Calculated properties

crystal; system; functional; remark; electronic energy of the intermediate relative to the separated reactants (adduct) [kJ/mol]
H3PO4 attack on cluster-modeled low-k organosilicate (Si(CH3)(OH)2-OSiH3) in water with Si-O bond rupture; 6 further explicit waters, etchant at 1 mol/L, associative path; ωB97M-V/SMD//B3LYP-D4; "this method missed its lab check; a structure keeps a stray imaginary mode"; -5.8